First-principles data

| Compound | Symmetry | Case | Theory | Remark | Surface energy [J/m²] |
|---|---|---|---|---|---|
| GaV5Ge2 | No. 140 | (101) surface plane, 4.3 Å thick | HSE06 | doubtful: it includes the strain energy of another functional's geometry | 1.97 |
| LaY2In6 | P6/mmm | (10-10) surface, 14.7 Å film | LDA | doubtful: it includes the strain energy of another functional's geometry | 0.91 |
| Zn2Sr3Ba | No. 12 | (110) surface plane, 12.8 Å thick | r2SCAN+D3(BJ)-ATM | - | 0.59 |
| silver tetrathioarsenate (Ag3AsS4) | No. 121 | (100) surface plane, 8.4 Å thick | PET-OMat-S+D3(BJ) (machine-learned potential) | - | 0.53 |
| Cd2KCsSb2 | No. 164 | (11-20) surface plane, 7.2 Å thick | r2SCAN+SOC | - | 0.40 |
| In4BaGe2 | No. 136 | (001) surface plane, 8.9 Å thick | PET-OMat-S (machine-learned potential) | - | 0.37 |
| FeZr3 | No. 123 | (110) surface plane, 9.0 Å thick | r²SCAN | doubtful: it includes the strain energy of another functional's geometry | 1.61 |
| AlCsTe2 | No. 15 | (100) surface plane, 11.1 Å thick | PBEsol | - | 0.17 |
| Ca2CdAsBi | Cmc21 | (100) surface, 4.5 Å film | HSE06 | - | 0.61 |
| Al5PdRh4 | No. 123 | (110) surface plane, 8.3 Å thick | HSE06 | doubtful: it includes the strain energy of another functional's geometry | 1.94 |
| LiMoOsAl | F-43m | (110) surface, 10.6 Å film | r²SCAN | - | 2.47 |
| ZrYB4 | No. 191 | (11-20) surface plane, 8.0 Å thick | PET-MAD-S 1.6 (machine-learned potential) | - | 2.72 |
| ZnTa2Ti2 | No. 69 | (010) surface plane, 8.7 Å thick | SOGGA | doubtful: it includes the strain energy of another functional's geometry | 2.17 |
| CuCo2Sc4 | No. 166 | (0001) surface plane, 21.1 Å thick | MS-PBEl | doubtful: it includes the strain energy of another functional's geometry | 1.04 |
| PtCo4Fe | No. 191 | (10-10) surface plane, 13.8 Å thick | r²SCAN | - | 2.30 |
| Pt2WGe3 | No. 26 | (010) surface plane, 9.3 Å thick | PBEsol | - | 2.39 |